Formula & Symmetry & Case & Theory & Remark & Total spin population on the C atoms [electrons] & Total spin population on the Si atoms [electrons] \\
\hline
4H-SiC & P63mc & interstitial Si, 4H polytype, charge +1, spin 1/2, about C1 symmetry & PBEsol on HSE06 geometries & this charge is never the stable one; probably depends on the cell's size; sensitive to the k-mesh & 0.29 & 0.71 \\